DFT results

- Sn2CuPd (11-20) (space group P-3m1), film 6.1 angstroms in thickness: r2SCAN+SOC calculated electronic band gap 0.00 eV
- Cu4NaK3S4 (space group C2/m): HSE06 ΔE_mix vs. P63/mmc KCuS and P63/mmc NaCuS 11.29 meV per atom
- Ga4InCuO8 (space group F-43m), neutral Cu-on-Ga antisite defect, 28-atom simulation cell: PBEsol density of states within about 0.4 eV of the Fermi energy 0.330 states/eV per atom, spin polarization around the Fermi energy -45.97 %, total magnetic moment per cell 2.014 μ_B, maximum site-projected spin moment 0.645 μ_B
- ZrPd2Cu (space group Pmmn), (100) surface, 4.6 Å film: vdW-DF3-opt1 work function φ 4.79 eV
- Hf2Se3Te (space group P2/m), neutral Li interstitial, 24-atom cell, from the pure elements: r2SCAN+D3(BJ)+SOC (remark: doubtful: it includes the strain energy of another functional's geometry) ΔEf -1.54 eV
- Cu2GeTe3 (space group Fdd2): HSE06 density of states within about 0.4 eV of the Fermi energy 0.071 states/eV per atom
- Cu3Si (space group C2/m), neutral Cu monovacancy (site 2 of 3), supercell of 32 atoms, under copper-rich conditions: HSE06 (remark: doubtful: it includes the strain energy of another functional's geometry) ΔEf 0.70 eV
- IrTa (space group Pmma), Ir-site Mo (site 2 of 2), site fraction 1/12: r2SCAN+SOC (remark: doubtful: the cell, or its vacuum, may be too small for this result) density of states within about 0.4 eV of the Fermi energy 0.689 states/eV per atom
- CuAgPt2Sc4 (space group R-3m), neutral Ag-on-Cu antisite defect, relative to the pure elements, supercell of 32 atoms: PBEsol ΔEf 0.04 eV
- ScTi3 (space group Cmcm), (001) surface, 9.3 Å film: TM density of states within about 0.2 eV of the Fermi energy 1.541 states/eV per atom
- MnB (space group Cmcm): LDA density of states within about 0.2 eV of the Fermi energy 0.452 states/eV per atom, mean Fermi velocity ⟨vF⟩ 3.107 10⁵ m/s, spin polarization around the Fermi energy 7.99 %, maximum site-projected spin moment 1.994 μ_B
- Cu2Ru3TaTi4 (space group R3m): r²SCAN enthalpy of formation -0.44 eV atom⁻¹
- Ga4InNAs4 (010) (space group Cm), film 7.8 angstroms in thickness: vdW-DF3-opt1 ionization potential (IP) 5.20 eV
- Ga8Te3Se5, As substituting for Se (site 1 of 5) in a sheet, 10% As: HISS calculated largest gap near EF 1.406 eV, calculated highest occupied to lowest unoccupied eigenvalue gap 1.011 eV, total magnetic moment per cell 1 μ_B, maximum site-projected spin moment 0.349 μ_B
- Sn2AgAuCo (space group P3m1), neutral Au monovacancy, relative to the pure elements, supercell of 30 atoms: MACE-MPA-0 (machine-learned potential) ΔEf 0.55 eV
- Sn4AgCo2 (10-11) (space group R-3m), film 3.6 angstroms in thickness: r2SCAN+rVV10 calculated electronic band gap 0.00 eV
- Ca2Al2Se5 (space group P-3m1), Zn substituting for Al, 1 in 8: r2SCAN+D3(BJ) (remark: doubtful: the moment doesn't fit the electron count, so bands are partly filled on this k-mesh) calculated largest gap near EF 1.526 eV, calculated highest occupied to lowest unoccupied eigenvalue gap 0.000 eV
- PdSi3P2 (space group P1): r²SCAN length of lattice vector a 4.849 angstrom, b-axis lattice constant 5.545 angstrom, c-axis length 8.099 angstrom, ρ 4.066 g/cm^3, mean NN distance 2.289 angstrom, average distance between Si and its 4 nearest neighbours 2.339 angstrom
- CaZrSi2O7 (space group C2), Ga substituting for Si, 1 in 6: PBEsol substitutional energy 5.61 eV
- Sn2TiSe6 (space group C2/m), two-dimensional (2D) nanosheet, 1 ML: r2SCAN+D3(BJ) electron affinity χ 5.69 eV
- Al3MoSc2 (space group R-3m), neutral Sc monovacancy, 24-atom simulation cell: PBEsol+DMFT largest persistent d-electron local moment in the paramagnet 0.188 μ_B, maximum equal-time d-shell moment 1.808 μ_B
- Al6Co (space group P-1): PBEsol volume per atom 15.1 A^3/atom
- SnAg2BeS4 (space group I-4), Sn-site vanadium, site fraction 1/4: HSE06 (remark: doubtful) calculated largest gap near EF 1.318 eV
- Y3O4Cl (space group Cmcm), neutral O monovacancy (site 1 of 3), relative to the pure elements, supercell of 32 atoms: HSE06 ΔEf 6.70 eV
- VTa3Hf2C6 (100) (space group C2/m), film 4.7 angstroms in thickness: HSE12s (remark: doubtful: it includes the strain energy of another functional's geometry) surface formation energy 3.90 J/m2
- Al2Ga2BAs5 (11-20) (space group R3m), film 5.8 angstroms in thickness: HISS electron affinity χ 4.56 eV
- BiScO3 (001) (space group P2_1/c), film 7.5 angstroms in thickness: r2SCAN+rVV10 surface formation energy 0.67 J/m2
- Cu2MgSr (space group P6_3/mmc), neutral Cu monovacancy, 32-atom simulation cell: r²SCAN mean radial displacement of the defect's first coordination shell (positive outward) 0.001 angstrom, displacement d_max of the most displaced host atom 0.138 angstrom
- Zn2HgCd2S5 (space group Cm), neutral Cd monovacancy (site 2 of 2), relative to the pure elements, supercell of 30 atoms: PBEsol+D3 (remark: doubtful: it includes the strain energy of another functional's geometry) ΔEf 4.14 eV
- HfTi2GeO8 (space group Cm), In substituting for Ti (5-fold site), 1 in 6: PET-OMat-S (machine-learned potential) substitutional energy 5.65 eV
- SnAg3Mg4 (11-20) (space group R-3m), film 4.7 angstroms in thickness: r²SCAN work function φ 3.96 eV
- Co4Se3S5 (space group R3): r²SCAN density of states within about 0.4 eV of the Fermi energy 0.752 states/eV per atom